Simulation summary

With rev-vdW-DF2, we obtain for the reaction Ir(MeCp)(chd)* → Ir(MeCp)* + chd* on Ir(211) precovered with 1.6 (MeCp) per nm² (1.82 nm² cell, chd: 1,3-cyclohexadiene) a r(Ir···C) of the scissile bond in the transition structure of 2.95 Å, an absolute value of the transition-state imaginary frequency, frozen slab of 64 cm^-1, a net Bader charge of the adsorbate at the transition state of -0.38 e and a zero-point vibrational energy correction to the forward reaction barrier of -0.06 eV.

Calculations on Os on Ti's site in rutile TiO2 in P42/mnm (charge +2, spin 1, about C2h symmetry, nucleus: Ti with 6 O at 1.90 to 2.10 Å, 3.65 Å from the atom with the most spin, mean of 2 alike) with HSE yield a spin density integrated over the atom's Voronoi cell of 0.010 electrons, a l = 0 projected spin population in the atom's PAW sphere of 0.001 electrons, a local p-channel spin population (PAW-sphere projection) of 0.001 electrons and a d-orbital spin population in the atom's PAW sphere of 0.008 electrons.

Calculations on a Ca substitutional on Au in purple gold (AuAl₂) in Fm-3m (rich limits set by the pure elements or spontaneous vacancies, ignoring other compounds) with PBEsol on r2SCAN geometries (remark: not checked against measurements) yield a defect formation energy of dissolved Ca, Au-rich chemical potentials, bulk Ca reference of 3.38 eV and a defect formation energy of dissolved Ca, Al-rich chemical potentials, bulk Ca reference of 2.02 eV.

Calculations on the C–Ti complex (C_{O}–Ti_{Hf}) in ordered Hf₀.₅Zr₀.₅O₂ in Pc (polar orthorhombic phase, Hf and Zr in alternate (001) planes, charge +1, spin 1/2, on the O site with 2 Hf and 1 Zr at a mean 2.11 Å, about C1 symmetry, nucleus: O with 1 Ti at 1.96 Å, 2 Zr at 2.14 to 2.28 Å and 1 Hf at 2.26 Å, 2.65 Å from the atom with the most spin) with HSE (remark: this charge is never the stable one) yield a local p-channel spin population (PAW-sphere projection) of 0.018 electrons.

Calculations on an interstitial C atom in the subsurface layers of the Al/Ru-terminated RuAl(110) slab (1.3 C atoms/nm², most stable site 2.15 to 4.3 Å deep) with r2SCAN+rVV10 on rescaled rev-vdW-DF2 geometries (remark: the same calculation in rev-vdW-DF2 missed its lab check on pure metals; the slab may have a lower magnetic state) yield an absorption energy E_abs (C from gaseous CH₄ minus 2 H₂, negative values exothermic) of 2.35 eV and a relative energy (on-surface carbon taken as zero) of 1.03 eV.

Calculations on P on Ge's site in α-quartz GeO2 in P3121 (charge +1, C2 symmetry, local vibrational mode: the 5th highest of 9, in a phonon gap) with r²SCAN (remark: its lab check passed, but had no case like this) yield a harmonic wavenumber of 665 cm^-1.

Calculations on the ligand transfer F* + AlCl(CH3)2 → Cl* + AlF(CH3)2, which hands Cl to a top In atom (originally bonded to 6 F; already with 1 Cl in place of as many F) on (01-12)-oriented InF₃ surface (1.17 nm² cell) with r2SCAN+rVV10 (remark: this method missed its lab check on barriers; a barrierless path may exist; a higher saddle may lie on the way; a lower path may exist; other bonds change too; the barrier may be largely the molecule's release from another site) yield a barrier height measured from the adsorbed state of 1.10 eV, an energy of the TS referenced to the separated reactants of -1.07 eV and a reverse barrier height referenced to the adsorbed products of 1.44 eV.

With r2SCAN+rVV10, we obtain for a free-standing (112) slab of tetragonal (P42/nmc) HfO₂ with 8 cation layers (indexed on a 3.6 × 3.6 × 5.2 Å cell, with 3 × (O replaced by 2 F) on each face per 36 Å² cell) (remark: not checked against measurements; it may have no barrier to the lower form; only metastable) a cation interlayer distance d_1,2, counted from the higher-vacuum-level face of 1.700 Å, a cation interlayer distance d_2,3, counted from the higher-vacuum-level face of 1.978 Å, a cation interlayer distance d_3,4, counted from the higher-vacuum-level face of 1.791 Å, a cation interlayer distance d_4,5, counted from the higher-vacuum-level face of 1.733 Å, a cation interlayer distance d_5,6, counted from the higher-vacuum-level face of 1.873 Å and a cation interlayer distance d_6,7, counted from the higher-vacuum-level face of 1.814 Å.

With GGA-PBEsol, we obtain for random substitution of titanium by vanadium in titanium disilicide (TiSi₂) in Fddd (2.9 per 100 lattice sites, or 9% of the Ti sites) a density of states at the Fermi level of 0.36 states/(eV atom).

With r2SCAN+rVV10, we obtain for a Pca2_1 ZrO₂ (011) slab in vacuum (10 cation layers) (polar axis c, bare) (remark: not checked against measurements; includes the effect of the field from its faces' net charge; it may have no barrier to the lower form; only metastable) an excess stress per surface in the direction of the 5.27 Å cell edge (positive values tensile) of -2.05 N/m, an excess in-plane normal force per unit width per face perpendicular to the 5.27 Å cell edge (positive in tension) of 2.47 N/m and a magnitude of the excess stress σxy per face (x along the 5.27 Å cell edge) of 1.51 N/m.

With RPBE on r2SCAN geometries, we obtain for a recoil event initiated on the selenium sublattice of tungsten diselenide (WSe₂) (2H polytype, bonded to 3 W, 150-atom cell at 0 K, at r2SCAN+rVV10's lattice, kicked along [-1 0.24 0.76 0.03], 38° from pointing at a bonded neighbour, on a line that passes 1.0 Å from the Se atom 3.1 Å ahead, one trajectory after a recoil of 27.1 eV) (remark: not checked against measurements) an E_stored (relaxed defect configuration) of 6.68 eV.

Calculations on an individual Cr atom on an uncovered InAs(110) substrate with r2SCAN+rVV10 (remark: this method missed its lab check on metal adatoms; one such structure, met by chance) yield an adsorption energy of the atom from vacuum, after it has incorporated into or reconstructed the surface of -2.367 eV.

With ωB97M-V/SMD//B3LYP-D4, we obtain for the second intermediate in the aqueous cleavage of the Si-O bond of SiF3-OSiH3 (a cluster model of SiO2) by NH2OH (by its O) (3 further explicit waters, etchant at 1 mol/L, associative path; at this point: adduct) a Si-O WBO (bond to leaving group) of 0.67, an IAO atomic charge at the Si centre of 2.00 e and a net atomic charge of the leaving O from IAO population analysis of -1.01 e.

Calculations on an ordered monolayer of the amine C8H19N (R-NH2 → RNH2*, R = octyl) on bare wurtzite ZnO(10-10) (4.47 molecules per nm², 3 per cell) with r2SCAN+rVV10 on rev-vdW-DF2 geometries (remark: this kind of calculation missed its lab check; such changes were mostly too negative) yield a ΔWF upon coating (vacuum-level offset, band bending not included) of -2.59 eV.

Calculations on the ALD surface step CH₃OH* + F* → CH₃O* + HF* on Ru(0001) with 11.8 nm⁻² of preadsorbed F (1.02 nm² cell) with harmonic transition-state theory on rev-vdW-DF2 (remark: this method missed its lab check on clean surfaces' barriers; an adsorbed state may be short-lived; only an estimate, as no saddle converged) yield a log10 of the reverse rate constant in s⁻¹ at 300 °C, per site at unit coverages of 2.7.

With B3LYP-D4/C-PCM, we obtain for the HF₂⁻ + NH₄⁺ cleavage of SiF₃-H at its Si-H bond in water (3 further explicit waters, etchant at 1 mol/L, its parts already together, associative path) (remark: this method missed its lab check; rough, as its top isn't a saddle) a Gibbs free energy increase at 25 °C between the two points that define the ωB97M-V barrier of 30.9 kJ mol⁻¹.